TlHoTe2 (R-3m): calculated and measured properties

Density: calculated: DFT (PBE) 7.42 g/cm³; r2SCAN+rVV10 7.7 g/cm³; r2SCAN meta-GGA 7.51 g/cm³ | experiment: 7.48 g/cm³ (α-NaFeO2 type, X-ray density)